1. α-Al₂O₃(0001) hydroxylated to 15.3 bridging OH/nm², reaction O-H* + GeBr4 → O-GeBr3* + HBr (first ligand exchange), calculated in a cell of 1.37 square nanometers: rev-vdW-DF2//r2SCAN+rVV10 (remark: not checked against measurements) adsorption energy before reaction (negative if bound) -0.52 eV, reaction energy (from the separated reactants to the separated products) 0.36 eV, reaction energy (from the separated reactants to the separated products, at the best site found) 0.00 eV
2. YCoGe₂ (No. 63): GGA-PBEsol (remark: not checked against measurements) product ρλ of resistivity and mean free path (constant mean free path, along a) 11.3 ×10⁻¹⁶ Ω m², product ρλ of resistivity and mean free path (constant mean free path, along b) 34.5 ×10⁻¹⁶ Ω m², product ρλ of resistivity and mean free path (constant mean free path, along c) 9.15 ×10⁻¹⁶ Ω m², product ρλ of resistivity and mean free path (constant mean free path, averaged over directions) 13.2 ×10⁻¹⁶ Ω m²